hexagonal La2O3 (space group P-3m1), Si on La's site next to interstitial H, charge 0, Cs symmetry, local vibrational mode: the 3rd highest of 7, shared by the defect's H and Si / r²SCAN (remark: its lab check passed, but had no case like this) / H→D isotope shift of the defect's harmonic vibrational frequency: -5.1 cm-1 / harmonic frequency ratio r = ω(H)/ω(D) for deuterium substitution of the defect's hydrogen: 1.006 / isotopic shift Δν in the harmonic approximation (³⁰Si relative to ²⁸Si at the Si atom of the defect): -10.6 cm-1 / Δω_harm (¹⁶O → ¹⁸O at an O site 1.65 Å from the defect Si): -14.6 cm-1
supported Sb_2 cluster on bare InP(110), most stable structure located, not reacted with the substrate / r²SCAN+rVV10 (remark: this method missed its lab check) / binding energy per atom relative to isolated adatoms (positive = bound): 0.34 eV / binding energy of one atom to the rest of the adsorbed cluster, relative to an isolated adatom (positive if bound): 0.68 eV / E_b = (E_slab + n E_atom − E_cluster/slab)/n: 2.36 eV
gaseous WCp2H2, name: bis(cyclopentadienyl)dihydridotungsten / G0W0@ωB97X-D3(BJ)//ωB97X-D3(BJ) (remark: not checked against measurements) / E_B of occupied level 1 (numbered from the HOMO, degenerate levels grouped): 6.0 eV / E_B of occupied level 2 (numbered from the HOMO, degenerate levels grouped): 8.9 eV / E_B of occupied level 3 (numbered from the HOMO, degenerate levels grouped): 9.5 eV / E_B of occupied level 4 (numbered from the HOMO, degenerate levels grouped): 9.6 eV / E_B of occupied level 5 (numbered from the HOMO, degenerate levels grouped): 9.8 eV / E_B of occupied level 6 (numbered from the HOMO, degenerate levels grouped): 9.8 eV
C (space group Fd-3m), Mg at a substitutional site paired with a C self-interstitial, most stable configuration of each charge state / r²SCAN / lowest principal value of the force dipole tensor at defect charge q = -2, Fermi level at the top of the valence band (positive when it dilates the crystal): 31.0 eV / intermediate principal value of the elastic dipole tensor (positive = expansive) for charge state -2, Fermi level at the VBM: 42.5 eV / maximum eigenvalue of the elastic dipole tensor P_ij for q = -2 and E_F = E_VBM (positive = expansive): 96.0 eV
amorphous HfO2 with 6.7 OH per nm², loss peak (mostly the O-H stretch of hydrogen-bonded OH bonded to two Hf) in the infrared difference spectrum (after less before, reacting groups only, field normal to the surface, 20 cm-1 line width) of the step O-H* + SiMe3(NMe2) → O-SiMe3* + HNMe2, 1.2 nm² cell / r²SCAN+rVV10 (remark: not checked against measurements; one small patch, and a learned potential made the glass; the product may have lower forms) / lost infrared intensity, normalised to one cell and quoted for a single line of matching height: 7.5 km/mol
outward S diffusion at Ti5Si3(0001) (Si/Ti termination), sulfur at 2.1 atoms per nm², moving from its lowest energy minimum at depths of 2.15 to 4.3 Å to its lowest at depths up to 2.15 Å / BEEF-vdW + harmonic transition-state theory on rescaled rev-vdW-DF2 geometries and vibrations (remark: not checked against measurements) / decadic logarithm of the 200 °C rate coefficient in s⁻¹: -26.3 / decadic logarithm of the 300 °C rate coefficient in s⁻¹: -19.5 / decadic logarithm of the 400 °C rate coefficient in s⁻¹: -14.7
amorphous oxide of Ga and Zn in the atomic ratio 1:2, O atom (bonded to 1 Ga and 3 Zn; 3.78 Å from the defect) at an O vacancy (charge 0; the missing O was bonded to 1 Ga and 3 Zn; nearest metals Ga at 1.4 Å, Zn at 2.0 Å, Zn at 2.4 Å, Zn at 2.5 Å and Ga at 3.4 Å) / LAK on r²SCAN geometries (remark: such values missed their lab check; a learned potential made the glass; includes a lasting rearrangement of the glass) / C_Q (e²qQ/h) of ¹⁷O: -1.77 MHz
a-InGaZnO (In:Ga:Zn = 1:1:4), Zn atom (bonded to 4 O at 1.94 to 2.08 Å), defect-free quenched configuration #5 / LAK on r²SCAN geometries (remark: such values missed their lab check; a learned potential made the glass) / C_Q (e²qQ/h) of ⁶⁷Zn: 36.7 MHz
am-In2O3, In atom (bonded to 7 O; 2.40 Å from the defect) at interstitial H (charge +1; as a hydroxyl; nearest metals In at 2.4 Å, In at 2.4 Å, In at 2.5 Å, In at 2.7 Å and In at 3.5 Å) / LAK on r²SCAN geometries (remark: such values missed their lab check, which had only other elements; a learned potential made the glass; the structure isn't a minimum in HSE06) / quadrupole coupling constant C_Q of ¹¹⁵In: -129 MHz
Mo2N (space group I41/amd), unsupported Ø 0.93 nm nanowire with [100] axial orientation, made, wire stoichiometry Mo16N8, 24 atoms in the 1D unit cell / r²SCAN / proportion of bulk bonds up to 2.51 Å long missing from the unrelaxed as-cut structure: 17 % / fraction of undercoordinated atoms in the ideal bulk-cut structure: 50 %
α-GaN, Cd replacing Ga paired with F replacing N, Cs-symmetric defect, net charge +1 / RPBE at r²SCAN's lattice / ⟨d(F–Ga)⟩ over 3 Ga neighbors of the defect F: 2.137 Å
C-type Y2O3, F replacing O paired with Si replacing Y, defect charge +2, Y site with CN = 6, host d(Y–O) = 2.25–2.33 Å / r²SCAN (remark: such values missed their lab check) / initial-state O 1s core-level binding energy shift relative to the pristine crystal, averaged over 2 atoms at 3.6 Å from the defect center (higher value of 2 inequivalent site types at that distance): 0.54 eV / initial-state shift in O 1s core-electron binding energy (ΔCEBE) from its perfect-crystal value, for a single atom 4.0 Å from the defect center: 0.48 eV / initial-state shift in O 1s core-electron binding energy (ΔCEBE) from its perfect-crystal value, for a single atom 4.2 Å from the defect center: 0.48 eV / initial-state shift in O 1s core-electron binding energy (ΔCEBE) from its perfect-crystal value, for a single atom 4.3 Å from the defect center: 0.55 eV
Si3Ge in the P-4m2 structure with 6.25% substitution of Ge by Tl (7.5×10²⁰ cm⁻³), ordered alloy phase, periodic dopants in the neutral charge state, undoped r2SCAN lattice vectors, spin-orbit effects omitted / TASK on r²SCAN geometries (remark: not checked against measurements) / rigid-band E_V − E_F of the undoped host at the same hole density: 0.318 eV / rigid-band density of states at the Fermi level of the undoped host at the same hole concentration: 4e+21 per eV per cm³
antiparallel bilayer of CdI2-type ZnCl2 on HfS2 with its upper layer shifted 1/6 of the cell's long diagonal from AbC CbA stacking, sites lettered from the bottom, anions upper-case, strained to a shared lattice, AbC AcB at 1/3 / r²SCAN+rVV10 (remark: not checked against measurements) / relative energy ΔE (reference: AbC AcB stacking): 37.10 meV per unit cell / d_int (distance between the layers' facing atomic planes): 3.406 Å / dipole potential step (upper vacuum relative to lower vacuum): 84.1 mV
the aqueous equilibrium [Sn(C2HO4)(H2O)3]⁺ ⇌ [Sn(C2O4)(H2O)2] + H2O + H⁺, ligand, in any protonation state: oxalate / r²SCAN-D4/SMD//B3LYP-D4 with no outer waters and a literature proton hydration energy (remark: the same calculation in ωB97M-V/SMD missed its lab check; the method's mean absolute error on like measurements is 4.0 log units) / negative base-10 logarithm of the acid dissociation constant at 25 °C: -5.0
alpha-quartz GeO2, Al replacing Ge paired with N replacing O, charge 0, spin 1, about C1 symmetry, nucleus: O with 2 Ge at 1.75 Å, 3.18 Å from the atom with the most spin / HSE06 / l = 1 component of the spin population in the atom's PAW sphere: 0.007 electrons
hydroxylated α-cristobalite SiO2(101) (4.9 OH/nm², single silanols), etch step (*O)SiF3 + HF(g) + H2O(g) → *OH + H2O(g) + SiF4(g) (HF breaking the last Si-O back bond, with H2O as the proton's relay), in-plane cell area of 1.63 nm² / r²SCAN+rVV10 (remark: the saddle covers only a later part of the step; the saddle covers only part of the step) / Si-F distance at the transition state (a bond that the reaction forms): 1.64 Å / transition-state O-H distance, shorter of the two bonds made: 0.97 Å / O-H bond length at the saddle point, longer of two new bonds: 1.04 Å / scissile F–H bond length in the transition structure: 2.08 Å / scissile O–H bond length in the transition structure: 1.47 Å / scissile Si–O bond length in the transition structure: 1.87 Å
polar o-ZrO2 with 12.5% of the cations replaced by Sc and 3.12% of the O sites left vacant as compensation, (001) film, ε_xx = ε_yy = -2%, single SQS cell (Zr28Sc4O62) / r²SCAN+rVV10 (remark: the polar phase is strongly distorted) / effective coordination number of scandium: 6.3 / mean interatomic distance from Sc to its bonded neighbors: 2.122 Å / effective coordination number of zirconium: 6.6 / mean interatomic distance from Zr to its bonded neighbors: 2.127 Å / effective coordination number of oxygen: 3.5 / mean interatomic distance from O to its bonded neighbors: 2.128 Å
RhF4 on the Si-terminated RhSi(011) surface (MnP type, axes b < a < c) with a precoverage of 7.6 F per nm², A = 1.58 nm² / optB88-vdW//rev-vdW-DF2 (remark: the same calculation in rev-vdW-DF2 missed its lab check on clean surfaces; the surface itself rearranges; an adsorbed state may be short-lived; the search may have missed a lower arrangement of the layer) / E_ads (negative if bound): -5.03 eV / ΔE_ads relative to the clean surface (positive = weaker adsorption): 1.02 eV
bare W(110), C atom (bonded to 2 H, C and Zn) of intact adsorbed ZnEt2, coverage 0.88 per nm² / PBEsol ΔSCF on r²SCAN+rVV10 geometries (remark: its lab check passed, but had no case like this; at best metastable, as a reacted form is lower) / C 1s core-level binding energy relative to E_F (calibrated against one experimental peak): 283.17 eV
one Ti atom adsorbed on the bare (0001) surface of α-Al2O3 / r²SCAN+rVV10 / shortest adatom–O bond length at the saddle point of the hop with the lowest activation energy: 2.04 Å / perpendicular height at the transition state for the most favourable hop, referenced to the clean surface's highest atom: 1.45 Å / Bader charge at the transition state for the most favourable hop: 0.99 e / size of the adatom's Hirshfeld spin moment at the activated state of the easiest hop: 1.97 μB
Si3N4-covered Si(001), N atom (bonded to 3 Si at 1.76 to 1.82 Å; 3.6 Å from the defect's centre; 0.3 Å into the amorphous Si3N4 from the interface) at an N vacancy with added H (charge 0; 0.3 Å into the amorphous Si3N4 from the interface) in a stack / r²SCAN ΔSCF on HSE06 geometries (remark: atoms' shifts narrowly missed their lab check; one small model of the interface; atoms move off their sites) / ΔBE(N 1s) vs. the interior mean of defect-free amorphous Si3N4: 0.05 eV
solid Lu(C13H28N3)(C5H5)2 (C13H28N3 has SMILES CC(C)N=C([N-]C(C)C)N(C(C)C)C(C)C), hypothetical P21/c molecular crystal with 4 formula units in the primitive cell, packing taken from the Y analog / PBE0-D4//rev-vdW-DF2 (remark: the same calculation in rev-vdW-DF2 missed its lab check on differences between like compounds) / static sublimation energy without vibrational contributions: 116.9 kJ/mol / heat of sublimation at 298 K (approximated as static energy − 2RT): 112.0 kJ/mol / DFT-D4 dispersion term in the electronic sublimation energy: 133.2 kJ/mol
wurtzite AlN (space group P63mc), S replacing N paired with Sc replacing Al, charge 0, spin 1/2, about Cs symmetry, nucleus: Al with 4 N at 1.84 to 1.91 Å, 3.1 Å from the atom with the most spin, mean of 2 alike / DD-PBE0 on HSE06 geometries (remark: the sign means little, as η is near 1) / quadrupole coupling constant C_Q(²⁷Al): -3.90 MHz